Relaxed structures from a DFT study of interstitial O at the coincidence interface of tetragonal MoSi2(110) with N-terminated TiN(111)

They can include metastable forms and reference structures, such as a clean host or a free molecule. Learned potentials proposed many of the starting structures, and made any amorphous part.

A slab (Mo26N36Si52Ti27, net moment 0.3 μB), relaxed in r2SCAN with the first 30 atoms held:
141
Lattice="9.0347 0 0 4.4959 7.8367 0 0 0 35.65" pbc="T T F"
Ti 1.481 0.875 12.351
Ti 4.508 0.895 12.445
Ti 7.517 0.874 12.396
Ti 2.994 3.488 12.399
Ti 5.972 3.499 12.375
Ti 9.009 3.476 12.351
Ti 4.486 6.066 12.375
Ti 10.533 6.091 12.445
Ti 7.482 6.087 12.453
N 2.892 0.066 13.424
N 4.514 2.606 13.414
N 9.011 5.101 13.424
N 6.029 5.245 13.409
N 12.02 5.245 13.414
N 6.098 0.053 13.511
N 10.524 2.616 13.512
N 0.005 0.003 13.567
N 7.52 2.629 13.567
Mo 9.047 1.76 15.047
Si 2.433 0.372 15.161
Si 6.674 0.386 15.235
Si 2.192 3.023 15.203
Si 6.799 3.035 15.232
Si 9.047 4.551 15.161
Si 4.495 7.013 15.232
Mo 4.515 1.828 15.449
Mo 11.346 5.633 15.449
Mo 6.718 5.645 15.455
Si 4.536 4.381 15.595
Si 8.975 6.952 15.67
N 2.998 0.001 6.501
N 6.01 0.002 6.505
N 9.02 0.001 6.502
N 4.497 2.613 6.504
N 7.507 2.613 6.502
N 10.519 2.613 6.5
N 5.995 5.226 6.502
N 9.007 5.226 6.501
N 12.018 5.227 6.504
Ti 2.991 1.741 7.241
Ti 6 1.741 7.247
Ti 9.014 1.741 7.234
Ti 4.49 4.354 7.247
Ti 7.501 4.354 7.242
Ti 10.512 4.355 7.241
Ti 5.989 6.966 7.242
Ti 9 6.966 7.247
Ti 12.01 6.965 7.247
N 1.497 0.873 8.787
N 4.506 0.868 8.789
N 7.514 0.873 8.792
N 2.989 3.485 8.782
N 6.004 3.486 8.78
N 9.016 3.49 8.787
N 4.491 6.099 8.78
N 7.51 6.104 8.783
N 10.509 6.103 8.789
Ti 3.012 0.008 9.9
Ti 6.017 0.006 9.92
Ti 9.022 0 9.893
Ti 4.508 2.617 9.909
Ti 7.507 2.615 9.893
Ti 10.533 2.622 9.878
Ti 6.01 5.234 9.899
Ti 9.019 5.235 9.9
Ti 12.027 5.234 9.91
N 2.994 1.747 11.124
N 6.013 1.745 11.139
N 9.014 1.741 11.129
N 7.511 4.358 11.121
N 10.519 4.354 11.124
N 5.997 6.973 11.121
N 12.019 6.974 11.139
N 4.494 4.357 11.151
N 9.01 6.972 11.154
Si 10.125 2.385 17.5
Si 3.377 1.128 17.614
Si 7.934 1.116 17.559
Si 5.642 2.396 17.616
Mo 7.9 3.698 17.59
Si 10.173 4.995 17.614
Si 12.4 6.329 17.616
Mo 5.618 7.639 17.591
Mo 3.365 3.702 17.667
Si 5.654 5.029 17.668
Si 7.862 6.307 17.709
Mo 10.165 7.641 17.659
Si 2.239 0.445 19.873
Si 6.778 0.446 19.891
Mo 4.517 1.745 19.889
Mo 9.033 1.753 19.87
Si 2.255 3.059 19.88
Si 6.791 3.063 19.858
Si 9.015 4.348 19.869
Si 4.482 4.351 19.886
Mo 6.76 5.668 19.891
Mo 11.275 5.676 19.89
Si 4.515 6.992 19.861
Si 9.037 6.988 19.896
Si 3.392 1.107 22.144
Si 7.924 1.106 22.14
Si 5.635 2.402 22.13
Si 10.148 2.397 22.149
Mo 3.379 3.709 22.138
Mo 7.896 3.715 22.144
Si 10.165 5.02 22.144
Si 7.876 6.314 22.149
Si 12.402 6.319 22.139
Mo 5.63 7.624 22.145
Mo 10.146 7.632 22.143
Si 5.642 5.022 22.156
Si 2.243 0.435 24.428
Si 6.782 0.44 24.403
Mo 9.044 1.739 24.404
Mo 4.518 1.764 24.383
Si 2.25 3.062 24.442
Si 6.781 3.055 24.4
Si 9.014 4.35 24.424
Si 4.48 4.365 24.41
Mo 6.752 5.674 24.433
Mo 11.283 5.663 24.381
Si 4.51 6.971 24.441
Si 9.037 6.99 24.381
Mo 10.155 7.631 26.521
Si 3.5 1.025 26.604
Mo 3.363 3.713 26.629
Mo 7.9 3.722 26.608
Si 10.135 5.144 26.611
Si 7.873 1.099 26.69
Si 5.632 2.371 26.667
Si 5.643 4.882 26.685
Si 7.916 6.326 26.676
Si 12.372 6.345 26.716
Mo 5.621 7.639 26.686
Si 10.001 2.325 26.764
Mo 2.628 2.067 28.6
Mo 10.075 3.937 28.695
Si 5.178 6.051 28.693
Si 7.721 5.01 28.783
Si 7.145 7.375 28.859
Si 3.357 4.598 29.04

A slab (Mo26N36Si52Ti27, net moment 0.3 μB), relaxed in r2SCAN with the first 30 atoms held:
141
Lattice="9.0347 0 0 4.4959 7.8367 0 0 0 35.65" pbc="T T F"
Ti 1.481 0.875 12.351
Ti 4.508 0.895 12.445
Ti 7.517 0.874 12.396
Ti 2.994 3.488 12.399
Ti 5.972 3.499 12.375
Ti 9.009 3.476 12.351
Ti 4.486 6.066 12.375
Ti 10.533 6.091 12.445
Ti 7.482 6.087 12.453
N 2.892 0.066 13.424
N 4.514 2.606 13.414
N 9.011 5.101 13.424
N 6.029 5.245 13.409
N 12.02 5.245 13.414
N 6.098 0.053 13.511
N 10.524 2.616 13.512
N 0.005 0.003 13.567
N 7.52 2.629 13.567
Mo 9.047 1.76 15.047
Si 2.433 0.372 15.161
Si 6.674 0.386 15.235
Si 2.192 3.023 15.203
Si 6.799 3.035 15.232
Si 9.047 4.551 15.161
Si 4.495 7.013 15.232
Mo 4.515 1.828 15.449
Mo 11.346 5.633 15.449
Mo 6.718 5.645 15.455
Si 4.536 4.381 15.595
Si 8.975 6.952 15.67
N 2.998 0.001 6.501
N 6.01 0.002 6.505
N 9.02 0.001 6.502
N 4.497 2.613 6.504
N 7.507 2.613 6.502
N 10.519 2.613 6.5
N 5.995 5.226 6.502
N 9.007 5.226 6.501
N 12.018 5.227 6.504
Ti 2.991 1.741 7.241
Ti 6 1.741 7.247
Ti 9.014 1.741 7.234
Ti 4.49 4.354 7.247
Ti 7.501 4.354 7.242
Ti 10.512 4.355 7.241
Ti 5.989 6.966 7.242
Ti 9 6.966 7.247
Ti 12.01 6.965 7.247
N 1.497 0.873 8.787
N 4.506 0.868 8.789
N 7.514 0.873 8.792
N 2.989 3.485 8.782
N 6.004 3.486 8.78
N 9.016 3.49 8.787
N 4.491 6.099 8.78
N 7.51 6.104 8.783
N 10.509 6.103 8.789
Ti 3.012 0.008 9.9
Ti 6.017 0.006 9.92
Ti 9.022 0 9.893
Ti 4.508 2.617 9.909
Ti 7.507 2.615 9.893
Ti 10.533 2.622 9.878
Ti 6.01 5.234 9.899
Ti 9.019 5.235 9.9
Ti 12.027 5.234 9.909
N 2.994 1.747 11.124
N 6.013 1.745 11.139
N 9.014 1.741 11.129
N 7.511 4.358 11.121
N 10.519 4.354 11.124
N 5.997 6.973 11.121
N 12.019 6.974 11.139
N 4.494 4.357 11.151
N 9.01 6.972 11.154
Si 10.125 2.385 17.5
Si 3.378 1.129 17.614
Si 7.934 1.116 17.559
Si 5.643 2.396 17.616
Mo 7.9 3.698 17.59
Si 10.173 4.994 17.614
Si 12.4 6.328 17.616
Mo 5.618 7.639 17.59
Mo 3.365 3.702 17.667
Si 5.654 5.029 17.668
Si 7.862 6.307 17.709
Mo 10.165 7.641 17.659
Si 2.241 0.446 19.869
Si 6.777 0.447 19.891
Mo 4.518 1.746 19.89
Mo 9.034 1.753 19.87
Si 2.255 3.06 19.88
Si 6.791 3.064 19.861
Si 4.483 4.349 19.886
Si 9.014 4.348 19.873
Mo 6.76 5.67 19.891
Mo 11.275 5.676 19.889
Si 4.515 6.993 19.858
Si 9.037 6.988 19.896
Si 3.396 1.109 22.145
Si 7.92 1.113 22.14
Si 5.636 2.402 22.139
Si 10.147 2.4 22.149
Mo 3.378 3.712 22.138
Mo 7.893 3.716 22.145
Si 10.162 5.018 22.144
Si 7.875 6.316 22.149
Si 12.402 6.319 22.13
Mo 5.631 7.627 22.144
Mo 10.149 7.63 22.143
Si 5.642 5.022 22.156
Si 2.242 0.445 24.425
Si 6.775 0.454 24.403
Mo 4.51 1.759 24.382
Mo 9.027 1.769 24.403
Si 2.255 3.054 24.442
Si 6.77 3.069 24.442
Si 4.495 4.34 24.41
Si 9.008 4.356 24.427
Mo 6.76 5.66 24.433
Mo 11.292 5.668 24.382
Si 4.504 6.988 24.4
Si 9.039 6.987 24.382
Mo 10.152 7.638 26.521
Si 3.489 1.022 26.612
Mo 3.374 3.696 26.629
Si 10.145 5.152 26.603
Mo 5.639 7.627 26.609
Si 7.89 1.072 26.69
Si 5.644 2.363 26.718
Mo 7.903 3.701 26.686
Si 5.522 5.092 26.684
Si 7.906 6.345 26.676
Si 12.373 6.332 26.667
Si 10.014 2.309 26.761
Mo 10.613 3.879 28.6
Mo 2.41 1.572 28.695
Si 6.304 4.105 28.69
Si 6.67 6.834 28.783
Si 8.431 5.154 28.86
Si 4.139 3.247 29.04

A slab (Mo26N36OSi52Ti27, net moment 1 μB), relaxed in r2SCAN with the first 30 atoms held:
142
Lattice="9.0347 0 0 4.4959 7.8367 0 0 0 35.65" pbc="T T F"
Ti 1.481 0.875 12.351
Ti 4.508 0.895 12.445
Ti 7.517 0.874 12.396
Ti 2.994 3.488 12.399
Ti 5.972 3.499 12.375
Ti 9.009 3.476 12.351
Ti 4.486 6.066 12.375
Ti 10.533 6.091 12.445
Ti 7.482 6.087 12.453
N 2.892 0.066 13.424
N 4.514 2.606 13.414
N 9.011 5.101 13.424
N 6.029 5.245 13.409
N 12.02 5.245 13.414
N 6.098 0.053 13.511
N 10.524 2.616 13.512
N 0.005 0.003 13.567
N 7.52 2.629 13.567
Mo 9.047 1.76 15.047
Si 2.433 0.372 15.161
Si 6.674 0.386 15.235
Si 2.192 3.023 15.203
Si 6.799 3.035 15.232
Si 9.047 4.551 15.161
Si 4.495 7.013 15.232
Mo 4.515 1.828 15.449
Mo 11.346 5.633 15.449
Mo 6.718 5.645 15.455
Si 4.536 4.381 15.595
Si 8.975 6.952 15.67
N 2.998 0.001 6.501
N 6.01 0.002 6.505
N 9.02 0.001 6.502
N 4.497 2.613 6.504
N 7.507 2.613 6.502
N 10.519 2.613 6.5
N 5.995 5.226 6.502
N 9.007 5.226 6.501
N 12.018 5.227 6.504
Ti 2.991 1.741 7.241
Ti 6 1.741 7.247
Ti 9.014 1.741 7.234
Ti 4.49 4.354 7.247
Ti 7.501 4.354 7.242
Ti 10.512 4.355 7.241
Ti 5.989 6.966 7.242
Ti 9 6.966 7.247
Ti 12.01 6.965 7.247
N 1.497 0.873 8.787
N 4.506 0.868 8.789
N 7.514 0.873 8.792
N 2.989 3.485 8.782
N 6.004 3.486 8.78
N 9.016 3.49 8.787
N 4.491 6.099 8.78
N 7.51 6.104 8.783
N 10.509 6.103 8.789
Ti 3.012 0.008 9.9
Ti 6.017 0.006 9.92
Ti 9.022 0 9.893
Ti 4.508 2.617 9.909
Ti 7.507 2.615 9.893
Ti 10.534 2.622 9.878
Ti 6.01 5.234 9.899
Ti 9.019 5.235 9.9
Ti 12.027 5.234 9.909
N 2.994 1.748 11.124
N 6.013 1.745 11.139
N 9.014 1.741 11.129
N 7.512 4.358 11.121
N 10.519 4.354 11.124
N 5.997 6.973 11.121
N 12.019 6.974 11.139
N 4.494 4.357 11.151
N 9.01 6.972 11.154
Si 10.125 2.385 17.501
Si 3.377 1.129 17.615
Si 7.934 1.116 17.559
Si 5.642 2.396 17.616
Mo 7.9 3.698 17.589
Si 10.173 4.994 17.614
Si 12.4 6.328 17.616
Mo 5.618 7.638 17.589
Mo 3.365 3.702 17.667
Si 5.653 5.028 17.669
Si 7.861 6.307 17.709
Mo 10.165 7.641 17.659
Si 2.241 0.445 19.872
Si 6.778 0.446 19.89
Mo 4.518 1.745 19.89
Mo 9.035 1.754 19.867
Si 2.257 3.06 19.884
Si 6.791 3.063 19.857
Si 4.481 4.348 19.891
Si 9.015 4.348 19.872
Mo 6.758 5.668 19.89
Mo 11.275 5.676 19.89
Si 4.516 6.992 19.857
Si 9.037 6.987 19.893
Si 3.396 1.111 22.149
Si 7.929 1.113 22.132
Si 5.631 2.405 22.134
Si 10.154 2.401 22.148
Mo 3.378 3.709 22.15
Mo 7.897 3.711 22.137
Si 10.168 5.018 22.149
Si 7.872 6.312 22.141
Si 12.402 6.313 22.134
Mo 5.629 7.628 22.137
Mo 10.149 7.631 22.141
Si 5.634 5.016 22.162
Si 2.235 0.429 24.401
Si 6.798 0.457 24.362
Mo 4.509 1.766 24.407
Mo 9.049 1.761 24.4
Si 6.767 3.06 24.413
Si 8.999 4.35 24.401
Mo 6.748 5.661 24.399
Mo 11.29 5.657 24.407
Si 4.501 6.972 24.413
Si 9.03 6.983 24.363
Si 2.264 3.064 24.512
Si 4.482 4.349 24.471
Mo 10.169 7.643 26.505
Si 3.444 1.003 26.575
Si 7.895 1.093 26.62
Mo 7.876 3.723 26.612
Si 10.098 5.114 26.575
Si 7.891 6.323 26.627
Mo 5.629 7.604 26.612
Si 5.643 2.415 26.725
Mo 3.348 3.692 26.746
Si 5.627 5.012 26.716
Si 12.417 6.318 26.725
Si 9.995 2.31 26.826
Si 4.688 0.805 28.646
Si 10.542 6.292 28.646
Mo 2.415 1.597 28.748
Mo 10.1 3.927 28.749
Si 7.906 5.033 28.739
Si 6.78 6.979 28.739
O 1.941 2.878 30.076
